A Bi dopant on a Sb site in La3Co3Sb (space group P63/m) (1 in 4) was studied in AM05 (remark: doubtful: the cells may differ in a second way, such as a distortion that only some of them made, so their differences needn't come from the stated change), where its density of states N(E) averaged over approximately E_F ± 0.4 eV equals 1.238 states/eV per atom, its spin polarisation of the electronic states near the Fermi level equals -40.41 %, its net spin magnetization integrated over the cell equals 10.18 μ_B and its highest spin magnetic moment among all atomic sites equals 1.193 μ_B.